r2SCAN+D3(BJ) run on Zr2GeSiO8 (I-4) finished: hole mass (harmonic mean over directions) = 1.546 m_e
SCAN run on FeCo2O4 (Imma) finished: density of states within about 0.4 eV of the Fermi level = 0.098 states/eV per atom, spin polarisation near the Fermi level = -31.39 %, largest spin moment on one atom = 4.097 μB
HSE06+D3(BJ)-ATM run on alpha-CuInSe2 (110) surface, 8.3 Å thick layer finished: computed band gap = 1.45 eV [expt.: bulk CuInSe2 (chalcopyrite, I-42d): band gap = 1.02 eV (300 K)]
r2SCAN run on InGa3Te4 (I-42m) finished: mean electron mass = 0.33 electron masses
B3LYP run on HfZrS4 (P-3m1) finished: computed band gap = 1.95 eV
PBEsol run on Bi3SbS3Te3 (Cm) finished: energy of formation = -0.22 eV per atom
PBE+D3(BJ) run on HfPtSSe3 (Cm), sheet, 2 layers finished: cleavage energy = 0.51 J/m²
PBE+D4 run on GaBP2 (P3m1) (remark: doubtful: it includes the strain energy of another functional's geometry) finished: energy of formation = -0.18 eV per atom
PBE run on GaAl5As2P4 (Pm) finished: mean distance from As to its 4 nearest neighbours = 2.467 Å, mean distance from P to its 4 nearest neighbours = 2.392 Å
PBE run on ZnWO4 (P2/c), (001) surface, 5.0 Å film finished: electron affinity = 3.99 eV
HSE06 run on SnZrO4, sheet finished: ionization potential = 9.15 eV
PBE run on α-MnTe (P63/mmc), (11-20) surface, 4.2 Å film (remark: not the ground state) finished: mean distance to the nearest neighbour = 2.776 Å, distance between the film's outermost nuclei = 2.952 Å, shortest distance between two atoms = 2.776 Å
r2SCAN+D3(BJ) run on Si2CGe (P3m1), neutral Si-on-C antisite defect (Si_C), 36 atoms per supercell, pure elements as reference (remark: doubtful: it includes the strain energy of another functional's geometry) finished: defect formation energy = -0.53 eV
PBE run on Si3Ge3N8 (R-3m) finished: volume = 9.3 Å³ per atom
PBE run on TiCrS2 (P-3m1), (10-10) surface, 5.9 Å film finished: surface energy = 0.56 J/m²
PBEsol run on alpha-GeTe (11-20) surface (R3m), 16.6 Å thick layer finished: mean distance to the nearest neighbour = 2.791 Å, distance between the film's outermost nuclei = 14.77 Å, shortest distance between two atoms = 2.771 Å
PET-OMat-S (machine-learned potential) run on TaNbC2 (P-6m2) finished: energy of formation = -0.19 eV per atom
vdW-DF run on Ge2SSe (Pmc21), sheet, 4 layers (remark: doubtful) finished: electron affinity = 3.48 eV
AM05 run on CaF2-type NiSi2, Fe on the Ni site (Fe_Ni), 1 in every 16 substituted (remark: doubtful: it includes the strain energy of another functional's geometry) finished: substitution energy = -0.84 eV
r2SCAN run on Mg3ZnO4 (Cmmm), neutral Zn-on-Mg antisite defect (Zn_Mg) (site 2 of 2), 32-atom simulation cell finished: mean outward shift of the defect site's first shell of neighbours = 0.023 Å, largest shift of a host atom = 0.023 Å
PET-MAD-S 1.6 (machine-learned potential) run on TiNbAlC (11-20) surface (P-3m1), 7.7 Å thick layer finished: surface energy = 2.64 J/m²
rev-vdW-DF2 run on WMoS3Te (Pm), sheet, 2 layers (remark: doubtful) finished: ionization potential = 6.07 eV
r2SCAN run on ThOs2Si2 (100) surface (I4/mmm), 6.3 Å thick layer finished: work function = 4.28 eV
PET-OMat-S (machine-learned potential) run on Li3Bi (P6_3/mmc) finished: volume = 21.2 Å³ per atom